hexagonal Sc2(SeO3)3 (space group P63/m), O-site S, Wyckoff position 12i (0.17, 0.75, 0.58) / r2SCAN with HSE06 band edges (remark: further charges may be stable) / zero phonon line (electron capture at charge +2): 3.91 eV / relaxation energy (electron capture at charge +2): 1.94 eV / mean phonon energy (electron capture at charge +2): 43 meV / lower bound on the Huang Rhys factor (electron capture at charge +2): 45.5 / classical barrier to nonradiative capture (electron capture at charge +2): 0.50 eV / emission peak if radiative (electron capture at charge +2): 1.97 eV
monoclinic BaSc2Si3O10 (space group P21/m), Sc-site vanadium / r2SCAN with HSE06 band edges (remark: further charges may be stable) / zero phonon line (electron capture at charge +1): 4.38 eV / relaxation energy (electron capture at charge +1): 1.05 eV / mean phonon energy (electron capture at charge +1): 91 meV / lower bound on the Huang Rhys factor (electron capture at charge +1): 11.6 / classical barrier to nonradiative capture (electron capture at charge +1): 2.64 eV / emission peak if radiative (electron capture at charge +1): 3.33 eV